DFT results

Calculations on Mg2NbN3 in I4/m, #87 with r2SCAN yield a static dielectric constant of 8.
Calculations on calcium nitride in R32, #155 with r2SCAN yield a static dielectric constant of 16.